Calculations on antipolar Pbca Hf₀.₅Zr₀.₅O₂ co-doped with 12.5% Gd on the cation sublattice and 6.25% F on the anion sublattice (zero stress, one Hf₁₄Zr₁₄Gd₄O₆₀F₄ special quasirandom structure (SQS)) with r2SCAN+rVV10 yield a Bader charge of Gd (average) of 2.22 e, a Bader charge of Hf (average) of 2.73 e, a Bader charge of Zr (average) of 2.69 e, a Bader charge of O (average) of -1.36 e and a Bader charge of F (average) of -0.82 e.